According to r2SCAN, Sn replacing Sb (Sn_Sb) in tetragonal Mo5Sb4 (space group I4/m, No. 87) (1 out of 12) has a ΔE_sub of 0.2 eV.
At the r2SCAN+D3(BJ) level, the neutral Li interstitial (Li_i) in trigonal CsVS2O8 (space group P-3, No. 147) (36-site supercell) shows a cell spin magnetic moment of 7 μ_B and a highest spin magnetic moment among all atomic sites of 1.916 μ_B.